{"compound": "a-InGaZnO (In:Ga:Zn = 2:1:3)", "system": "O atom (bonded to 1 In, 1 Ga and 2 Zn; 2.65 Å from the defect) at an O vacancy holding one H (charge -1; as H on metal; the missing O was bonded to 1 In and 3 Zn; nearest metals In at 1.6 Å, Zn at 2.0 Å, Zn at 2.0 Å, Zn at 2.2 Å and Zn at 3.1 Å)", "method": "HSE06 on r²SCAN geometries", "remark": "such values missed their lab check; a learned potential made the glass; it may ionize in a larger cell; metals trap two of the electrons, and in HSE06 such forms are almost never as stable as charge +1; the sign means little, as η is near 1", "¹⁷O C_Q [MHz]": 3.10}
{"compound": "amorphous Ga-Zn mixed oxide with a molar Ga-to-Zn ratio of 1:1", "system": "O atom (bonded to 1 Ga and 2 Zn; 3.75 Å from the defect) at interstitial H (charge -1; as a hydroxyl; nearest metals Zn at 2.5 Å, Ga at 2.6 Å, Ga at 2.6 Å, Zn at 2.7 Å and Zn at 2.9 Å)", "method": "LAK on r²SCAN geometries", "remark": "such values missed their lab check; a learned potential made the glass; metals trap two of the electrons", "¹⁷O C_Q [MHz]": 5.56}
{"compound": "a-InGaZnO (In:Ga:Zn = 5:1:3)", "system": "O atom (bonded to 1 In and 3 Zn at 1.96 to 2.11 Å), quenched structure 6, no defects", "method": "r²SCAN with semicore states", "remark": "such values missed their lab check; a learned potential made the glass", "¹⁷O C_Q [MHz]": 2.45}
{"compound": "a-InGaZnO (In:Ga:Zn = 1:2:1)", "system": "O atom (bonded to 1 In, 1 Ga and 2 Zn; 2.78 Å from the defect) at an O vacancy holding one H (charge -1; as H on metal; the missing O was bonded to 1 In, 1 Ga and 1 Zn; nearest metals In at 1.6 Å, Zn at 1.9 Å, Ga at 2.1 Å, Ga at 3.1 Å and Ga at 3.3 Å)", "method": "HSE06 on r²SCAN geometries", "remark": "such values missed their lab check; a learned potential made the glass; it may ionize in a larger cell; metals trap two of the electrons, and in HSE06 such forms are almost never as stable as charge +1; includes a lasting rearrangement of the glass", "¹⁷O C_Q [MHz]": 3.54}
{"compound": "a-InGaZnO (In:Ga:Zn = 2:3:1)", "system": "O atom (bonded to 1 In, 1 Ga and 1 Zn at 1.83 to 2.11 Å), quenched structure 3, no defects", "method": "r²SCAN with semicore states", "remark": "such values missed their lab check; a learned potential made the glass", "¹⁷O C_Q [MHz]": 5.08}
{"compound": "a-InGaZnO (In:Ga:Zn = 4:2:3)", "system": "O atom (bonded to 2 In and 1 Zn; to 3 In and 1 Zn without the defect; 3.00 Å from the defect) at an O vacancy with one H 2.8 Å away (charge -1; as H on metal; the missing O was bonded to 3 In; the metals nearest to the vacant site are In at 1.9 Å, In at 2.0 Å, In at 2.5 Å, In at 3.1 Å and In at 3.2 Å)", "method": "r2SCAN", "remark": "such values missed their lab check; a learned potential made the glass; metals trap two of the electrons, and in HSE06 such forms are almost never as stable as charge +1; the sign means little, as η is near 1", "¹⁷O C_Q [MHz]": 3.04, "EFG asymmetry parameter η": 0.98}
{"compound": "amorphous In-Zn oxide (In:Zn = 1:2)", "system": "O atom (bonded to 1 In and 3 Zn; 3.49 Å from the defect) at interstitial H (charge +1; as a hydroxyl; nearest metals Zn at 2.3 Å, Zn at 2.5 Å, Zn at 2.5 Å, In at 2.6 Å and Zn at 2.7 Å)", "method": "LAK on r²SCAN geometries", "remark": "such values missed their lab check; a learned potential made the glass", "¹⁷O C_Q [MHz]": -1.94}
{"compound": "amorphous Ga-Zn oxide (Ga:Zn = 5:1)", "system": "O atom (neighbours Ga at 1.80 Å (which has 4 O), Ga at 1.81 Å (4 O); 3.35 Å from the defect) at an O vacancy (charge 0; the missing O was bonded to 3 Ga; nearest metals Ga at 1.5 Å, Ga at 1.7 Å, Ga at 2.4 Å, Ga at 3.1 Å and Ga at 3.4 Å)", "method": "r2SCAN", "remark": "such values missed their lab check; a learned potential made the glass", "¹⁷O C_Q [MHz]": -4.64, "EFG asymmetry parameter η": 0.58}
{"compound": "amorphous In-Ga mixed oxide with a molar In-to-Ga ratio of 3:1", "system": "O atom (bonded to 2 In and 1 Ga; 3.11 Å from the defect) at an O vacancy (charge 0; the missing O was bonded to 3 In and 1 Ga; nearest metals Ga at 1.6 Å, In at 2.0 Å, In at 2.3 Å, In at 2.7 Å and Ga at 3.4 Å)", "method": "HSE06 on r²SCAN geometries", "remark": "such values missed their lab check; a learned potential made the glass; it may ionize in a larger cell", "¹⁷O C_Q [MHz]": 4.27}
{"compound": "a-InGaZnO (In:Ga:Zn = 10:1:1)", "system": "O atom (bonded to 3 In at 2.07 to 2.09 Å), quenched structure 6, no defects", "method": "r²SCAN with semicore states", "remark": "such values missed their lab check; a learned potential made the glass", "¹⁷O C_Q [MHz]": 4.85}
{"compound": "a-InGaZnO (In:Ga:Zn = 5:1:6)", "system": "O atom (bonded to 2 In and 2 Zn; 3.83 Å from the defect) at interstitial H (charge -1; as a hydroxyl; nearest metals Zn at 2.4 Å, Zn at 2.4 Å, In at 2.6 Å, In at 2.7 Å and Ga at 3.1 Å)", "method": "HSE06 on r²SCAN geometries", "remark": "such values missed their lab check; a learned potential made the glass; it may ionize in a larger cell; metals trap two of the electrons, and in HSE06 such forms are almost never as stable as charge +1", "¹⁷O C_Q [MHz]": -2.10}
{"compound": "a-InGaZnO (In:Ga:Zn = 3:1:1)", "system": "O atom (bonded to 3 In and 1 Zn; 3.16 Å from the defect) at interstitial H (charge +1; as a hydroxyl; nearest metals Zn at 2.4 Å, Zn at 2.4 Å, In at 2.7 Å, In at 2.9 Å and Ga at 3.0 Å)", "method": "LAK on r²SCAN geometries", "remark": "such values missed their lab check; a learned potential made the glass", "¹⁷O C_Q [MHz]": -1.45}
{"compound": "a-InGaZnO (In:Ga:Zn = 3:1:2)", "system": "O atom (bonded to 1 In, 1 Ga and 1 Zn; 2.93 Å from the defect) at an O vacancy with one H 4.4 Å away (charge -1; as H on metal; the missing O was bonded to 3 In; the metals nearest to the vacant site are In at 1.5 Å, In at 2.2 Å, Ga at 2.5 Å, In at 2.7 Å and In at 3.5 Å)", "method": "HSE06 on r²SCAN geometries", "remark": "such values missed their lab check; a learned potential made the glass; it may ionize in a larger cell; metals trap two of the electrons, and in HSE06 such forms are almost never as stable as charge +1; includes a lasting rearrangement of the glass; the sign means little, as η is near 1", "¹⁷O C_Q [MHz]": -3.77}
{"compound": "a-InGaZnO (In:Ga:Zn = 1:4:1)", "system": "O atom (bonded to 1 In, 1 Ga and 1 Zn at 1.79 to 2.09 Å), quenched structure 7, no defects", "method": "LAK on r²SCAN geometries", "remark": "such values missed their lab check; a learned potential made the glass", "¹⁷O C_Q [MHz]": -4.64}
{"compound": "amorphous In-Ga oxide (In:Ga = 1:1)", "system": "O atom (bonded to 3 In and 1 Ga; 3.83 Å from the defect) at two interstitial H from a split H2 (charge 0; as one H on metal and a hydroxyl; the metals nearest to either H are In at 1.8 Å, Ga at 2.3 Å, In at 2.7 Å, In at 2.7 Å and In at 2.8 Å)", "method": "LAK on r²SCAN geometries", "remark": "such values missed their lab check; a learned potential made the glass", "¹⁷O C_Q [MHz]": -2.45}
{"compound": "amorphous-phase Ga2O3", "system": "O atom (bonded to 4 Ga at 1.87 to 2.25 Å), quenched structure 5, no defects", "method": "r²SCAN with semicore states", "remark": "such values missed their lab check; a learned potential made the glass", "¹⁷O C_Q [MHz]": 4.26}
{"compound": "amorphous In-Ga-Zn oxide (In:Ga:Zn = 2:1:2)", "system": "O atom (bonded to 1 In and 2 Zn; 2.94 Å from the defect) at interstitial H (charge +1; as a hydroxyl; nearest metals Zn at 2.5 Å, Ga at 2.5 Å, Zn at 2.5 Å, In at 2.7 Å and In at 2.7 Å)", "method": "HSE06 on r²SCAN geometries", "remark": "such values missed their lab check; a learned potential made the glass; includes a lasting rearrangement of the glass", "¹⁷O C_Q [MHz]": -1.79}
{"compound": "amorphous In-Zn mixed oxide with a molar In-to-Zn ratio of 2:1", "system": "O atom (bonded to 4 In at 2.08 to 2.23 Å), quenched structure 4, no defects", "method": "r²SCAN with semicore states", "remark": "such values missed their lab check; a learned potential made the glass", "¹⁷O C_Q [MHz]": 1.60}
{"compound": "amorphous In-Ga mixed oxide with a molar In-to-Ga ratio of 2:1", "system": "O atom (bonded to 1 In and 2 Ga; 3.24 Å from the defect) at an O vacancy (charge 0; the missing O was bonded to 1 In and 2 Ga; nearest metals In at 1.8 Å, Ga at 1.8 Å, Ga at 2.7 Å, Ga at 3.0 Å and In at 3.6 Å)", "method": "r2SCAN", "remark": "such values missed their lab check; a learned potential made the glass; the structure isn't a minimum in HSE06; it may ionize in a larger cell", "¹⁷O C_Q [MHz]": 5.54, "EFG asymmetry parameter η": 0.65}
{"compound": "amorphous In-Ga oxide (In:Ga = 1:5)", "system": "O atom (bonded to 1 In and 2 Ga at 1.83 to 2.34 Å), defect-free, quenched sample 3", "method": "LAK on r²SCAN geometries", "remark": "such values missed their lab check; a learned potential made the glass", "¹⁷O C_Q [MHz]": 5.35}
{"compound": "amorphous Ga-Zn mixed oxide with a molar Ga-to-Zn ratio of 1:5", "system": "O atom (bonded to 1 Ga and 3 Zn; 2.68 Å from the defect) at an O vacancy holding two H (charge 0; as two H on metals; the missing O was bonded to 2 Ga and 1 Zn; nearest metals Ga at 1.8 Å, Zn at 2.0 Å, Ga at 2.8 Å, Zn at 3.2 Å and Zn at 3.3 Å)", "method": "HSE06 on r²SCAN geometries", "remark": "such values missed their lab check; a learned potential made the glass; includes a lasting rearrangement of the glass", "¹⁷O C_Q [MHz]": 3.50}
{"compound": "amorphous In-Ga-Zn oxide (In:Ga:Zn = 2:1:1)", "system": "O atom (bonded to 2 In, 1 Ga and 1 Zn; 2.71 Å from the defect) at interstitial H (charge -1; as a hydroxyl; nearest metals Ga at 2.4 Å, In at 2.5 Å, Ga at 2.7 Å, Zn at 2.7 Å and In at 2.7 Å)", "method": "HSE06 on r²SCAN geometries", "remark": "such values missed their lab check; a learned potential made the glass; metals trap two of the electrons, and in HSE06 such forms are almost never as stable as charge +1; includes a lasting rearrangement of the glass", "¹⁷O C_Q [MHz]": 1.86}
{"compound": "amorphous Ga-Zn mixed oxide with a molar Ga-to-Zn ratio of 2:1", "system": "O atom (bonded to 2 Ga and 1 Zn; 3.32 Å from the defect) at an O vacancy (charge +2; the missing O was bonded to 2 Ga and 2 Zn; nearest metals Ga at 2.1 Å, Ga at 2.3 Å, Zn at 2.4 Å, Zn at 2.7 Å and Ga at 3.6 Å)", "method": "r2SCAN", "remark": "such values missed their lab check; a learned potential made the glass", "¹⁷O C_Q [MHz]": 4.38, "EFG asymmetry parameter η": 0.19}
{"compound": "amorphous In-Zn mixed oxide with a molar In-to-Zn ratio of 1:5", "system": "O atom (bonded to 2 In and 2 Zn; 2.83 Å from the defect) at interstitial H (charge -1; as H on metal; nearest metals Zn at 1.7 Å, In at 1.9 Å, Zn at 2.7 Å, Zn at 2.8 Å and Zn at 3.0 Å)", "method": "HSE06 on r²SCAN geometries", "remark": "such values missed their lab check; a learned potential made the glass; usually not the lowest form at this charge; includes a lasting rearrangement of the glass", "¹⁷O C_Q [MHz]": 2.11}